RPBE run on GeWO5 [Amm2] (remark: doubtful: it includes the strain energy of another functional's geometry) finished: E_f = -1.5 eV/atom
DFT-r2SCAN run on GeTiCSn [R3m] (remark: doubtful: it includes the strain energy of another functional's geometry) finished: E_f = 0.3 eV/atom
vdW-DF run on TaSi4C2Ge3 [R3m] (remark: doubtful: it includes the strain energy of another functional's geometry) finished: E_f = 0.3 eV/atom
DFT (LDA) run on Ga2PSb [P-4m2] finished: E_f = -0.2 eV/atom